{"formula": "Tl₃AsS₄", "sg": "I4̄3m", "experiment": "Tl3AsS4 (Pnma): density = 6.2 g/cm³", "xc": "r²SCAN+rVV10", "density ρ [g/cm³]": 6.20, "ΔE vs. competing phases [meV per atom]": 45, "cohesive energy (E_coh) [eV atom⁻¹]": 3.13}
{"formula": "Rb₄NaYO₄", "sg": "I222", "xc": "DFT-r2SCAN", "magnetization M [μB/atom]": 0.00}
{"formula": "Cs₂CdI₂Br₂", "sg": "Ama2", "xc": "r²SCAN+rVV10", "E_form [eV atom⁻¹]": -1.49}
{"formula": "TiTa₃S₈", "sg": "R3m", "xc": "r²SCAN+rVV10", "E_form [eV atom⁻¹]": -1.23}
{"formula": "LiCuGe", "sg": "P4/nmm", "xc": "DFT-r2SCAN", "density ρ [g/cm³]": 5.03, "cohesive energy (E_coh) [eV atom⁻¹]": 3.26, "DOS(EF) [per eV per atom]": 0.406}
{"formula": "IrTeBr", "sg": "P63mc", "case": "compare: mixture", "xc": "PBEsol against the same mixture", "PBEsol energy relative to the mixture of competing phases [meV per atom]": 76}
{"formula": "Ni4PdPt", "sg": "C2/m", "xc": "DFT-r2SCAN", "density ρ [g/cm³]": 12.13, "ΔE vs. competing phases [meV per atom]": 38}
{"formula": "KLi2P", "sg": "Pmmn", "xc": "DFT-HSE06", "calculated minimum direct energy gap [eV]": 1.69}
{"formula": "ZnGeF₆", "sg": "R3̄", "xc": "DFT-HSE06", "E_form [eV atom⁻¹]": -2.56}
{"formula": "Rb₂SnBr₆", "sg": "C2/m", "xc": "vdW-DF3-opt2", "magnetization M [μB/atom]": 0.00}
{"formula": "Al2IrO6", "sg": "P42/mnm", "xc": "DFT-r2SCAN", "maximum magnetic moment on an individual atom [μB]": 0.34, "Js [T]": 0.00, "magnitude of the spin polarization at the Fermi level [%]": 0.0, "lowest energy among non-FM spin configurations, referenced to FM [meV per magnetic atom]": -13.3}
{"formula": "Sr₂Bi₂O₃Se₂", "sg": "C2", "xc": "DD-r²SCANH with spin-orbit coupling", "calculated VBM–CBM gap [eV]": 2.27}
{"formula": "CsCr2F6", "sg": "P212121", "xc": "a learned potential, on a structure that the potential relaxed and DFT didn't", "volume after relaxation with a machine-learning interatomic potential instead of DFT [Å³/atom]": 17.48, "formation energy from a machine-learning potential on its own relaxed structure without DFT relaxation [eV atom⁻¹]": -2.898, "MLIP energy above competing phases (MLIP-relaxed structure, no DFT relaxation) [meV per atom]": 31}
{"formula": "MnC3Se", "sg": "P-3m1", "xc": "r²SCAN+rVV10", "volume per atom [Å³/atom]": 15.7}
{"formula": "Sm₄PtCd", "sg": "F4̄3m", "xc": "DFT-r2SCAN", "density ρ [g/cm³]": 8.93, "ΔE vs. competing phases [meV per atom]": -32, "DOS(EF) [per eV per atom]": 0.74}
{"formula": "LaZnSn", "sg": "P-6m2", "xc": "DFT-r2SCAN", "volume per atom [Å³/atom]": 26.4}
{"formula": "YMnNi", "sg": "Pnma", "xc": "DFT-r2SCAN", "volume per atom [Å³/atom]": 18.2}
{"formula": "CaCr₂Te₄", "sg": "Fd3̄m", "xc": "DFT-r2SCAN", "magnetization M [μB/atom]": 0.86}
{"formula": "MgTiCo₄B₄", "sg": "P4/mmm", "xc": "DFT-r2SCAN", "magnetization M [μB/atom]": 0.00}
{"formula": "Zn2Hf3Ta2O13", "sg": "P1", "case": "no spin", "xc": "DFT-HSE06", "calculated VBM–CBM gap [eV]": 4.89}
{"formula": "LiTlO", "sg": "P4/nmm", "xc": "rev-vdW-DF2", "density ρ [g/cm³]": 8.35, "ΔE vs. competing phases [meV per atom]": 48}
{"formula": "Rb₂CeCl₆", "sg": "Fm3̄m", "xc": "DFT-PBE", "density ρ [g/cm³]": 2.84, "ΔE vs. competing phases [meV per atom]": -83, "cohesive energy (E_coh) [eV atom⁻¹]": 3.67}
{"formula": "SrCaPb2O6", "sg": "Pmn21", "xc": "DFT-r2SCAN", "high-frequency dielectric constant ε∞ (r2SCAN)": 5.58}
{"formula": "WMnP", "sg": "Pnma", "xc": "DFT-r2SCAN", "volume per atom [Å³/atom]": 12.6}